r2SCAN predicts that the Li2PtAl(1 1 1) surface (space group F-43m) has a surface energy of 0.87 J/m2.

r2SCAN predicts that the (102) surface of W2C (space group Pbcn) has a surface energy of 2.74 J/m2.

r2SCAN gives the (10-12) surface of NdCuSi (space group P63/mmc) a surface energy of 1.21 J/m2.

r2SCAN gives the (11-20) surface of C40 CrSi2 (space group P6222) (no spin) (remark: may be polar) a surface energy of 2.29 J/m2.

PBE gives the BaNi2Ge2(0 0 1) surface (space group I4/mmm) (without spin polarization) a surface energy of 0.72 J/m2.

r2SCAN gives the AcPtP(10-11) surface (space group P-6m2) a surface energy of 0.94 J/m2.

r2SCAN gives the SrSc5Ru4(0 0 1) surface (space group P4/nmm) a surface energy of 0.35 J/m2.

r2SCAN gives the (311) surface of Sc2OsIr (space group Fm-3m) a surface energy of 2.25 J/m2.

r2SCAN predicts that the ZnGa7Te8(0001) surface (space group R3m) has a surface energy of 0.07 J/m2.

r2SCAN predicts that the Th2SbO2(1 1 2) surface (space group I4/mmm) has a surface energy of 1.10 J/m2.

r2SCAN+rVV10 gives the CsZn2AlS4(1 0 0) surface (space group Ima2) a surface energy of 0.28 J/m2.

PBE gives the (1 0 0) facet of CdSe (cadmium(II) selenide) (space group Fm-3m) a surface energy of 0.13 J/m2.

r2SCAN+rVV10 gives the (001) surface of Mo5B2Sb (space group I4/mcm) a surface energy of 1.86 J/m2.

r2SCAN gives the (001) surface of LaThAu2 (space group Amm2) a surface energy of 0.88 J/m2.

PBE gives the YMgNi(1 1 1) surface (space group Cmcm) (without spin polarization) a surface energy of 0.99 J/m2.

r2SCAN predicts that the (001) surface of Li2Ca2Ta3O10 (space group I4/mmm) (another cut) has a surface energy of 1.33 J/m2.